Task: estimate the r2SCAN result for Al1 Fe1 Hf1 [Amm2].
Answer: E_form of the lowest-energy stoichiometric antisite pair 0.01 eV

Q: What does r2SCAN+rVV10 give for Nd2 Sb4 Zn1 [P-4m2] (remark: another defect is cheaper)?
A: The E_form of the lowest-energy stoichiometric antisite pair is 2.38 eV.

Q: What does r2SCAN give for ScCoGe [P-62m]?
A: The E_form of the lowest-energy stoichiometric antisite pair is 1.69 eV.

Q: What does r2SCAN+rVV10 give for Pa2 S6 V1 [P21/c]?
A: The E_form of the lowest-energy stoichiometric antisite pair is 2.99 eV.

Q: What does r2SCAN+rVV10 give for La2 Sb4 Zn1 [P-4m2]?
A: The E_form of the lowest-energy stoichiometric antisite pair is 2.19 eV.

Task: estimate the r2SCAN result for antifluorite Mg2Sn [Fm-3m] (elements: metals).
Answer: E_form of the lowest-energy stoichiometric antisite pair 3.30 eV

Task: estimate the r2SCAN result for C1b MnNiSb (remark: another defect is cheaper).
Answer: E_form of the lowest-energy stoichiometric antisite pair 2.00 eV

Task: estimate the r2SCAN result for Ge2 Ni3 [R-3m].
Answer: E_form of the lowest-energy stoichiometric antisite pair 2.17 eV

Task: estimate the r2SCAN+rVV10 result for Ga2 Ge1 Te1 [I-42d].
Answer: E_form of the lowest-energy stoichiometric antisite pair 0.60 eV

Task: estimate the LDA result for ErRhIn [P-62m] (elements: metals).
Answer: E_form of the lowest-energy stoichiometric antisite pair 1.29 eV

Task: estimate the r2SCAN+rVV10 result for Mn4SbAs3 [P-6m2].
Answer: E_form of the lowest-energy stoichiometric antisite pair -0.14 eV

Q: What does r2SCAN give for WNi3 [Pmmn]?
A: The E_form of the lowest-energy stoichiometric antisite pair is 1.61 eV.